Simulation summary

GaNi6Fe5 in #71 by DFT-r2SCAN => mean energy for a set of vacant lattice sites 1.52 eV
ordered Mg0.5Cd0.5S in #115 by DFT-HSE06 => average volume per atom 24 Å³ per atom
Co3ZnN in Pm-3m, (310) surface by DFT-r2SCAN => work function φ 4.5 eV
SnAlNb6 (201) surface in #200 by DFT-r2SCAN => surface formation energy 2.1 J/m²
GaReGe (111) surface in #129 by DFT-r2SCAN => surface formation energy 2.0 J/m²
Pr2O3 in #206 by the study of doping limits (r2SCAN, against HSE06's band edges) => n-type doping limit below the conduction band minimum 0.11 eV, VBM-referenced Fermi energy at the hole-doping limit 0.77 eV
Laves phase Ni3Ti2Si (10-13) surface by DFT-r2SCAN => surface formation energy 2.3 J/m²
In2TeSe4 (100) surface in #87 by r2SCAN+rVV10 => surface formation energy 0.4 J/m²